Calculated properties

Within DFT (PBEsol), randomly distributed Ti_Al substitutional defects in NiAl (space group Pm-3m) (12% of Al sites, equivalent to 6.1 per 100 total lattice sites) is found to have a density of states at the Fermi level of 0.43 states/(eV atom).
The etch step (*O)3Si(OH) + HCl(g) → (*O)3SiCl + H2O(g) (HCl replacing OH) on SiO2 (amorphous) with 2.1 × 10¹⁴ OSiMe3/cm² and 2.1 × 10¹⁴ OH/cm² (initial d(Si-O) = 1.60, 1.61, 1.62, 1.65 Å at the reacting Si, 1.62 Å bond broken, cell area 1.45 nm²) was studied in HSE06-D3(BJ)//r²SCAN+rVV10 with a ωB97M-V cluster correction (remark: not checked against measurements; one patch of a glass that a learned potential made; one site of one small amorphous model), where its E_ads of the reactant (negative if bound) equals -0.24 eV, its E_rxn (non-interacting products minus non-interacting reactants) equals 0.35 eV, its adsorbed product complex energy with respect to the isolated reactants equals 0.44 eV and its E_des of the gaseous product equals -0.10 eV.
Within HSE06 on r²SCAN geometries, an In atom (bonded to 5 O; 3.87 Å from the defect) at an O vacancy holding two H (charge 0; as two H on metals; the missing O was bonded to 4 In; nearest metals In at 2.1 Å, In at 2.2 Å, In at 2.3 Å, In at 2.4 Å and Ga at 3.2 Å) in In-Ga-Zn oxide (amorphous, 4:1:1 metal atomic ratio) (remark: such values missed their lab check, which had only other elements; a learned potential made the glass) is found to have a C_Q (e²qQ/h) of ¹¹⁵In of -205 MHz.
Within optB88-vdW//rev-vdW-DF2, Al/Ru-terminated RuAl(110) with adsorbed RuO2 (remark: the same calculation in rev-vdW-DF2 missed its lab check) is found to have an adsorbate binding energy (negative = attractive) of -5.32 eV and a formation energy relative to Ru(s), H2O(g) and H2(g) of 0.45 eV.